[r2SCAN+rVV10] amorphous SiO2 with 4.1 OH per nm², reaction [C2H3O2]* + Hf(NO3)4 → NO3* + [C2H3O2]Hf(NO3)3 at a full inhibitor layer of acetic acid (bound by AcOH + OH* → C2H3O2* + H2O; 3.4 per nm²), 1.45 nm² cell (remark: an unconfirmed saddle; one patch of a glass that a learned potential made; the slab has a lower form): Bader charge of the reacting Si atom at the transition state = 3.33 e, Bader charge of the reacting Hf atom at the transition state = 2.72 e
[r2SCAN+rVV10] β-Si3N4(0001) with 6.0 Si-H and 6.0 NH per nm², reaction Si-H* + HfCl4 → Si-HfCl3* + HCl, 1.50 nm² cell: Bader charge of the reacting Si atom at the transition state = 2.13 e, Bader charge of the reacting H atom at the transition state = 0.16 e, Bader charge of the reacting Hf atom at the transition state = 2.33 e, Bader charge of the reacting Cl atom at the transition state = -0.46 e
[r2SCAN+rVV10] bare TiSi2(001) in the C54 phase, reaction MoO2Cl2 → MoOCl2* + O* at a full inhibitor layer of pyridine (bound by pyridine → C5H4N* + H*; 3.8 per nm²), 1.57 nm² cell (remark: the slab has a lower form): Bader charge of the reacting Si atom at the transition state = 0.23 e, Bader charge of the reacting Mo atom at the transition state = 1.33 e, Bader charge of the reacting O atom at the transition state = -1.44 e